Calculations on Gd2Tl [P6_3/mmc, no. 194] with r²SCAN yield a formation energy from the elements of -0.4 eV per atom.
Calculations on beta-Ti2Se with r²SCAN yield a formation energy from the elements of -0.9 eV per atom.
Calculations on InNb3O9 [C2/c, no. 15] with r2SCAN+rVV10 yield a formation energy from the elements of -2.6 eV per atom.
Calculations on MgZrN2 [R-3m, no. 166] with r²SCAN yield a formation energy from the elements of -1.6 eV per atom.
With r2SCANh, we obtain for zinc-blende InSb [F-43m] a formation energy from the elements of -0.3 eV per atom. In experiments on InSb (F-43m), the formation enthalpy is -30.5 kJ/mol (cubic, 298 K).
With r2SCAN+rVV10, we obtain for Sc2HfN3 [C2/m] a formation energy from the elements of -2.2 eV per atom.
Calculations on Mn3As [Cmcm, no. 63] with r²SCAN yield a formation energy from the elements of -0.3 eV per atom.
Calculations on La16ZnNi7Ir8O48 [P-1, no. 2] with r2SCAN+U yield a formation energy from the elements of -2.5 eV per atom.
With HSEsol, we obtain for NiV15Si8O56 [R3, no. 146] a formation energy from the elements of -2.4 eV per atom.
With r²SCAN, we obtain for WCo17Si6B3 [Amm2, no. 38] (spin-paired calculation) a formation energy from the elements of -0.1 eV per atom.
Calculations on Ag3AsO4 [P-43n, no. 218] with r²SCAN yield a formation energy from the elements of -0.7 eV per atom. Experimentally, Ag3AsO4 (P-43n) has a formation enthalpy of -634.29 kJ/mol (298.15 K).
Calculations on Ta2Al2C [P-3m1, no. 164] with r²SCAN yield a formation energy from the elements of -0.4 eV per atom.
With HSE06, we obtain for La7Y24AlO48 [R-3, no. 148] a formation energy from the elements of -3.6 eV per atom.
With revTPSS, we obtain for AlGe [P-1] a formation energy from the elements of 0.1 eV per atom.
With r2SCAN+rVV10, we obtain for BaPd2BiSb [P21/m] a formation energy from the elements of -0.8 eV per atom.
Calculations on Co2BeB2 [P4/mbm] with r²SCAN yield a formation energy from the elements of -0.3 eV per atom.
Calculations on Sc3Cu [Pnma, no. 62] with r²SCAN yield a formation energy from the elements of -0.1 eV per atom.
Calculations on Sr3BiN [Pm-3m, no. 221] with r²SCAN yield a formation energy from the elements of -1.1 eV per atom.
Calculations on Er2AlTe [Cmcm, no. 63] with r²SCAN yield a formation energy from the elements of -1.0 eV per atom.
Calculations on Sc5PTe4 [R-3m, no. 166] with r2SCAN+rVV10 yield a formation energy from the elements of -1.4 eV per atom.
Calculations on SrSc17B36 [R-3m, no. 166] with r²SCAN yield a formation energy from the elements of -0.8 eV per atom.
With r2SCAN+rVV10, we obtain for Ag3GeTe4 [I-42m, no. 121] a formation energy from the elements of 0.0 eV per atom.
Calculations on CdZn3Ni36O40 [P-1, no. 2] with HSE06 yield a formation energy from the elements of -1.5 eV per atom.
Calculations on AgZnInSe3 [Cm, no. 8] with r²SCAN yield a formation energy from the elements of -0.6 eV per atom.
Calculations on TiV4W [F-43m, no. 216] with r²SCAN yield a formation energy from the elements of 0.0 eV per atom.
With r²SCAN, we obtain for TiW15Ru48 [Fmm2, no. 42] a formation energy from the elements of -0.1 eV per atom.
With r²SCAN, we obtain for Pd3Se4 [Cmcm, no. 63] a formation energy from the elements of -0.3 eV per atom.
With HSE06, we obtain for Zn2Ni3SbO8 [C2/m] a formation energy from the elements of -1.5 eV per atom.
Calculations on Be7Cd8SnSi16As32 [I-4] with r2SCANh yield a formation energy from the elements of -0.2 eV per atom.
Calculations on La12Bi3SbO28 [C2/m, no. 12] with r2SCANh yield a formation energy from the elements of -3.0 eV per atom.
With r²SCAN, we obtain for SrMgF4 [Cmc2_1, no. 36] a formation energy from the elements of -4.0 eV per atom.
With r²SCAN, we obtain for CaMo6S8 [R-3, no. 148] a formation energy from the elements of -1.0 eV per atom.